When regular Si-Si bond near the Si4O5N2/Si(001) interface (1.0 Å into the Si from interface 1, total charge 0, reaction: Si-Si + H2S → Si-SH + H-Si) is calculated with RPBE (remark: one path at one site in one model; not checked against measurements), the initial-state energy relative to the isolated neutral site and gas-phase H2S is 0.60 eV, the ETS − E(site⁰) − E(H2S, gas) is 2.50 eV and the FS energy referenced to the separated reactants, neutral site and gas-phase H2S is 1.55 eV.